- HfTi$_{3}$C$_{2}$N$_{2}$ in Pmmm, no. 47, neutral nitrogen vacancy (next to 2 Hf and 4 Ti), 32-atom simulation cell: r2SCAN meta-GGA average outward breathing displacement of the defect's nearest neighbours 0.084 angstrom, max. displacement of host atoms 0.097 angstrom